According to PBEsol, barium chloride (BaCl2) [No. 189] (-0.5% uniaxial strain along [11-20]) (remark: without LO-TO splitting) has a highest Γ-point phonon frequency of 221 cm⁻¹.
At the PBE+U level, CaCr3Ti4O12 [Im-3] shows a formation energy from the elements of -3.05 eV per atom.
According to SevenNet-l3i5 (machine-learned potential), ordered MnSe0.5Te0.5 [No. 187] has a mean atomic volume of 21.5 Å³ per atom.
According to AM05+SOC, Ge2Sb2SeTe4 [No. 8] (remark: doubtful: it includes the strain energy of another functional's geometry) has a formation energy from the elements of -0.08 eV per atom.
According to PBEsol, an isolated sheet of WSSe (+2% biaxial strain in its plane) has an energy relative to the unstrained structure of 11.73 meV per atom and an average in-plane stress (tensile positive) of 3.114 N/m.
According to PBE, BiNa2SbO6 [No. 146] has a formation energy from the elements of -1.32 eV per atom.
According to MACE-MPA-0 (machine-learned potential), L21 AlMn2Cr has a mean atomic volume of 12.0 Å³ per atom.
According to PBEsol, CuAu-ordered Ga2AsSb [P-4m2] (remark: doubtful) has a c44 of 41.40 GPa, a Voigt-Reuss-Hill Poisson ratio ν_VRH of 0.278, a calculated Vickers hardness (empirical relation) of 4.757 GPa, a longitudinal sound velocity vl (polycrystalline) of 4.345 km s⁻¹, a polycrystalline shear wave velocity of 2.411 km s⁻¹ and a Debye characteristic temperature from elastic data of 270.8 K.